DFT results

Task: estimate the rev-vdW-DF2 result for W4Mo4SeSTe14 in P1.
Answer: excess enthalpy over a mechanical mixture of Cm W2Mo2SeTe7 and Cm W2Mo2STe7 -0.457 meV/atom and harmonic mean of the directional hole effective masses 2.427 mₑ